r2SCAN for the defects, against the other code's G0W0 band edges gives MgCdPtO4 (P1) a p-type Fermi-level pinning energy relative to the G₀W₀ valence band maximum of 1.25 eV and an E_CBM(G0W0) − EF at the n-type doping limit of 0.99 eV.
r2SCAN for the defects, against the other code's G0W0 band edges gives LuIn3O6 (R32) a p-type Fermi-level pinning energy relative to the G₀W₀ valence band maximum of 1.40 eV and an E_CBM(G0W0) − EF at the n-type doping limit of -1.62 eV.
r2SCAN for the defects, against the other code's G0W0 band edges gives ilmenite NaSbO3 a p-type Fermi-level pinning energy relative to the G₀W₀ valence band maximum of 2.47 eV and an E_CBM(G0W0) − EF at the n-type doping limit of -0.55 eV.
r2SCAN for the defects, against the other code's G0W0 band edges gives monoclinic GaInO3 (C2/m) a p-type Fermi-level pinning energy relative to the G₀W₀ valence band maximum of 1.37 eV and an E_CBM(G0W0) − EF at the n-type doping limit of -1.80 eV.
r2SCAN+rVV10 for the defects, against the other code's G0W0 band edges gives PbO (I4/mmm) a p-type Fermi-level pinning energy relative to the G₀W₀ valence band maximum of 0.70 eV and an E_CBM(G0W0) − EF at the n-type doping limit of -0.20 eV.
r2SCAN for the defects, against the other code's G0W0 band edges predicts that TeO3 (Cmcm) has a p-type Fermi-level pinning energy relative to the G₀W₀ valence band maximum of 1.62 eV and an E_CBM(G0W0) − EF at the n-type doping limit of -1.97 eV.
r2SCAN for the defects, against the other code's G0W0 band edges predicts that rhombohedral TiBaO3 has a p-type Fermi-level pinning energy relative to the G₀W₀ valence band maximum of 1.14 eV and an E_CBM(G0W0) − EF at the n-type doping limit of -0.38 eV.
r2SCAN for the defects, against the other code's G0W0 band edges gives cubic pyrochlore Y2Ge2O7 a p-type Fermi-level pinning energy relative to the G₀W₀ valence band maximum of 1.83 eV and an E_CBM(G0W0) − EF at the n-type doping limit of 0.86 eV.
r2SCAN for the defects, against the other code's G0W0 band edges predicts that TaSbO5 (P21/c) has a p-type Fermi-level pinning energy relative to the G₀W₀ valence band maximum of 1.77 eV and an E_CBM(G0W0) − EF at the n-type doping limit of -1.20 eV.
r2SCAN for the defects, against the other code's G0W0 band edges predicts that Hf2Pb2BaS7 (Cmc21) has a p-type Fermi-level pinning energy relative to the G₀W₀ valence band maximum of 0.61 eV and an E_CBM(G0W0) − EF at the n-type doping limit of -0.09 eV.
r2SCAN for the defects, against the other code's G0W0 band edges gives Ac3AlO6 (Cmc21) a p-type Fermi-level pinning energy relative to the G₀W₀ valence band maximum of 1.51 eV.